DFT results

Calculations on one S atom on free-standing monolayer h-BN with a single B vacancy whose 3 rim atoms are replaced by O (where it lands) with r²SCAN+rVV10 yield a harmonic frequency of the adsorbate's highest mode (frozen substrate) of 351 1/cm, an ω_harm of the guest (2nd highest mode, fixed sheet) of 125 1/cm and a harmonic wavenumber ν̃ of the 3rd highest guest mode (rigid sheet) of 124 1/cm.